Computed values

formula  case  functional  remark  quadrupole coupling C_Q of ⁶⁷Zn [MHz]
amorphous Ga-Zn mixed oxide with a molar Ga-to-Zn ratio of 1:1  Zn atom (bonded to 4 O; 3.06 Å from the defect) at interstitial H (charge -1; as a hydroxyl; nearest metals Zn at 2.4 Å, Ga at 2.5 Å, Ga at 2.6 Å, Zn at 2.6 Å and Ga at 2.9 Å)  LAK on r²SCAN geometries  such values missed their lab check; a learned potential made the glass; metals trap two of the electrons  17.0